Calculated properties

compound & case & method & remark & binding energy (positive if bound) relative to a free H atom and a free OH radical (charge +1 before and after) [eV] \\
\hline
regular C-C bond with added H and OH near the interface of SiO2 on the polar faces of 4H-SiC (model 4) & 1.1 Å into the 4H-SiC from interface 1, the Si face, (0001), of 4H-SiC against SiO2 & r2SCAN meta-GGA & one site in one model; the defect moves or rebonds away from this site; a lower structure may be missing; its depth differs with its charge; not checked against measurements & 5.14 \\